DFT results

formula	system	theory	remark	result
ZrO2 (tetragonal, P42/nmc) with [Y] = 6.25% of cation sites, compensating [V_O] = 1.56% of O sites and the dopants filling consecutive cation planes normal to the FE-phase b axis one by one	stress-free, Zr30Y2O63 cell	r²SCAN+rVV10	-	pseudocubic lattice parameter, shortest axis 5.100 angstrom; intermediate pseudocubic lattice parameter 5.102 angstrom; longest pseudocubic lattice parameter 5.184 angstrom
AlN	Si_Al-N_i, charge 0	r2SCAN	-	atoms-in-molecules (AIM) charge of one aluminum atom 2.8 Å from the defect's center 2.42 e; Al Bader charge (mean of 2 atoms, 3.1 Å from defect centre) 2.40 e; Al Bader charge (mean of 3 atoms, 3.2 Å from defect centre) 2.40 e; N Bader charge (mean of 2 atoms, 3.2 Å from defect centre) -2.39 e; Al Bader charge (mean of 2 atoms, 3.7 Å from defect centre) 2.40 e; atoms-in-molecules (AIM) charge of one nitrogen atom 4.4 Å from the defect's center -2.39 e
the gas-phase dissociative electron attachment e⁻ + SnMe(SiH3) → Sn(SiH3)⁻ + CH3	-	PBE0-D3(BJ)//ωB97X-D3(BJ)	not checked against measurements	thermodynamic energy threshold E_thr at 0 K 0.64 eV
AlN (wurtzite), Sc content 25% of all cation sites, adjacent basal planes filled in turn by Sc	stress-free, Al36Sc12N48 cell, uniform polarization reversal through the layered hexagonal structure	r²SCAN+rVV10	-	cell volume per cation at the saddle point 21.64 Å3; c/a at the transition state 1.301; computed energy band gap (at the transition state) 3.01 eV